Calculated properties

Task: estimate the LAK on r²SCAN geometries result for a metal with a share of the trapped electrons at an O vacancy holding one H (charge -1; with two electrons trapped on metals) in low-density a-InGaZnO4 model with ρ = 4.75 g·cm⁻³ (remark: such values missed their lab check, which had only other elements; a learned potential made the glass; most sites may ionize in a larger cell; some sites aren't minima in HSE06; some sites include a lasting rearrangement of the glass; most sites are probably less stable than at charge +1).
Answer: ¹¹⁵In C_Q magnitude (mean of the 3 sites with 5 O neighbors) 189 MHz

Task: estimate the LAK on r²SCAN geometries result for an O atom (bonded to 2 In and 1 Ga at 1.87 to 2.13 Å) in a-InGaO (In:Ga = 2:1) (defect-free, quenched sample 6) (remark: such values missed their lab check; a learned potential made the glass).
Answer: nuclear quadrupole coupling constant C_Q of ¹⁷O 4.51 MHz

Task: estimate the harmonic transition-state theory on rev-vdW-DF2 result for SiH4(ads) → SiH3(ads) + H(ads) on Rh(111) at a F precoverage of 11.9 nm⁻² (1.01 nm² cell) (remark: this method missed its lab check on clean surfaces' barriers; an adsorbed state may be short-lived).
Answer: log10 of the reverse rate constant in s⁻¹ at 300 °C, per site at unit coverages 12.5

Task: estimate the transition-state theory on rev-vdW-DF2//r²SCAN+rVV10 result for the etch step CCl4(g) → CCl3 (near the surface, with no covalent bond to it) + Cl (on 2 Zr), where the CCl3 is held as a cation (CCl4 breaking its C-Cl bond) on clean m-ZrO2(001) (1.07 nm² cell) (remark: not checked against measurements; the saddle may be that of another motion; the surface is metastable, as it has a lower form).
Answer: log10 of the rate per vacant site in s⁻¹ for barrier crossing from the gas phase, 1 Torr and 25 °C -1.9, log10 of the rate per vacant site in s⁻¹ for barrier crossing from the gas phase, 1 Torr and 250 °C -0.4, log10 of the rate per vacant site in s⁻¹ for barrier crossing from the gas phase, 1 Torr and 600 °C 0.6, base-10 logarithm of the forward rate constant in s⁻¹ at 25 °C, with the adsorbed state as the initial state 1.8, base-10 logarithm of the forward rate constant in s⁻¹ at 250 °C, with the adsorbed state as the initial state 6.4 and base-10 logarithm of the forward rate constant in s⁻¹ at 600 °C, with the adsorbed state as the initial state 8.8

Q: What does HSE06 at r²SCAN's lattice give for C on As's site next to Te on As's site in zinc-blende AlAs (F-43m) (charge 0, Cs symmetry) (remark: further local modes may be missing)?
A: The C–Al separation averaged over 4 neighbours of the defect's carbon atom (64-site supercell, single-k-point sampling) is 2.019 angstrom.

Q: What does r²SCAN give for a single O atom inserted into amorphous Cu50Zr50 (in one cell, at the most stable site, with nearby atoms Zr 2.19, Zr 2.23, Zr 2.27, Zr 2.30, Zr 2.41, Zr 2.46 Å away) (remark: a learned potential made the glass)?
A: The O vibrational frequency (frozen host, lowest of three modes) is 286 1/cm, the vibrational wavenumber of O in the frozen host (intermediate of three modes) is 369 1/cm and the highest of the three O vibrational frequencies with host atoms fixed is 445 1/cm.

Q: What does DD-r²SCAN give for P on Al's site in wurtzite AlN (P63mc) (net spin 1 μB at charge +1 and 0 μB at charge 0, in a metastable form at charge 0) (remark: one charge is never the lowest (negative U); such values missed their lab check)?
A: The vertical emission energy for radiative capture of an electron by the defect in charge state +1 is 0.21 eV, the vertical optical ionization energy, electron to the conduction band, initial charge state 0 is 4.71 eV, the vertical emission energy for radiative capture of a hole by the defect in charge state 0 is 1.93 eV and the vertical valence-band-to-defect transition energy, initial charge +1 is 6.44 eV.

Task: estimate the r²SCAN+rVV10 result for Sn ad-cluster of 3 atoms on a freestanding MoS2 sheet one layer thick, lacking one in 16 of its top S atoms (lowest flat-lying form) (remark: the flat form isn't level).
Answer: shortest Sn-Sn bond length in the cluster 2.94 angstrom, shortest distance to a surface S atom 2.60 angstrom, q_B(cluster) 0.86 e, Σm_Hirshfeld over the cluster atoms (spin only) 0.0 μB and adhesion energy from a single-point free-cluster reference at the supported geometry (positive if bound) 3.30 eV

Task: estimate the r²SCAN+rVV10//rev-vdW-DF2 result for SiHN(CH3)2* dissociation into N(CH3)2* + SiH* on ScSi(010) with a mixed Sc/Si termination (c < a < b) (remark: not checked against measurements).
Answer: energy of reaction with all species adsorbed separately -0.47 eV

Task: estimate the PBE0-D3(BJ)/SMD//B3LYP-D4 result for Ga-As bond breaking by HBr(aq) in GaAs modeled as a GaCl2(H2O)-AsH2 cluster (3 further explicit waters, etchant at 1 mol/L, its parts already together, an alternative to the lowest path found, a path on which the metal first binds the new group) (remark: this method missed its lab check; the metal has fewer neighbors than in many solids, so may react far more easily than its film; the metal may hold too few waters; ωB97M-V's barriers on metals are below measured ones).
Answer: Δ‡G at 25 °C (greatest increase from the reactants or any preceding local minimum) 33.6 kJ/mol

Task: estimate the rev-vdW-DF2 result for a Mo(PF3)2 surface species on tetragonal MoSi2(110) with Mo and Si in the outermost layer (remark: a ligand is bound by another atom than usual).
Answer: shortest Mo–Si bond length between adsorbate and surface 2.37 angstrom, shortest Mo(adsorbate)–Mo(surface) bond length 2.46 angstrom, shortest P–Mo bond length between adsorbate and surface 2.32 angstrom, largest F-P bond length inside the adsorbate 1.67 angstrom, Mo–F bond length in the adsorbate 2.47 angstrom and Mo–P bond length in the adsorbate 2.38 angstrom

Q: What does PBEsol with a finer k-mesh on r²SCAN+rVV10 geometries give for the short-circuited TiN(111)/Pca2_1-ZrO2(001)/TiN(111) heterostructure with each electrode terminated by its Ti plane (8 cation planes thick, rock-salt TiN strained to fit the film, abrupt single-domain model, polarization counted from cubic fluorite, with 1/2 O removed and 1/2 N added for each outermost cation at its top interface, polarized away from the top interface) (remark: the same calculation in HSE06 missed its lab check; a band edge is near the Fermi level in r2SCAN+rVV10, so carriers may spill into the film; electrons in the film probably pin an interface's barrier)?
A: The electron barrier Φ_e at the interface with negative bound polarization charge is 0.82 eV, the electron Schottky barrier height with polarization pointing toward the interface is 0.23 eV, the φ_Bp at the interface where P points from the electrode into the film is 3.04 eV and the hole Schottky barrier height with polarization pointing toward the interface is 3.63 eV.

Task: estimate the ωB97M-V//r²SCAN+rVV10 result for the reaction H2(g) + C2H5* → H* + C2H6(g) (exchange with a surface group; the molecule's H atom bonds to the surface group's C atom, and the rest of the molecule stays on the surface) at a surface Ga atom on otherwise clean GaN(11-20) (a neighbouring N bears H, 1.14 nm² cell) (remark: not checked against measurements).
Answer: activation barrier relative to the adsorbed state 1.40 eV, saddle-point energy relative to the separated reactants 1.20 eV, E_b,rev referenced to the adsorbed products 1.34 eV and overall energy barrier including desorption (largest rise from any state to a later one) 1.40 eV

Task: estimate the rev-vdW-DF2 result for the band of the C-C stretch of CH bonded to two C and Ru (mixed with the bend of CH bonded to two C and Ru; the higher in wavenumber of 2 such; one mode per cell) at the reacting site after the step Ru(chd)(CO)3 → Ru(chd)(CO)2* + CO (chd = 1,3-cyclohexadiene) on β-Si3N4(0001) covered with NH2 (6.0 nm⁻²) and NH (6.0 nm⁻²) (1.5 nm² cell) (remark: the product may have lower forms).
Answer: average bond length for the stretching mode 1.429 angstrom

Q: What does harmonic transition-state theory on RPBE//rev-vdW-DF2 give for the reaction SiH3N(CH3)2* → N(CH3)2* + SiH3* on Si-terminated PtSi(011) (axes b < a < c) precovered with 6.3 Cl per nm² (1.58 nm² cell) (remark: the surface itself rearranges; may be too fast, as any rise to the separated fragments isn't counted; the reactant is unbound in this method, so this means little)?
A: The decadic logarithm of the forward rate coefficient in s⁻¹ at 200 °C is -14.9, the decadic logarithm of the forward rate coefficient in s⁻¹ at 300 °C is -10.5 and the decadic logarithm of the forward rate coefficient in s⁻¹ at 400 °C is -7.4.

Task: estimate the LAK on r²SCAN geometries result for an H atom (of a hydroxyl; nearest O at 1.031 and 1.47 Å; its O has Ga at 1.98 Å (which has 4 O), In at 2.24 Å (5 O), In at 2.31 Å (6 O)) at interstitial H (charge +1; as a hydroxyl; nearest metals In at 2.6 Å, In at 2.7 Å, Ga at 2.7 Å, In at 2.8 Å and In at 3.0 Å) in amorphous indium gallium zinc oxide with an atomic ratio of In:Ga:Zn = 2:1:2 (remark: such values missed their lab check, which had only other elements; a learned potential made the glass).
Answer: ²H C_Q 0.127 MHz and quadrupole asymmetry parameter η 0.13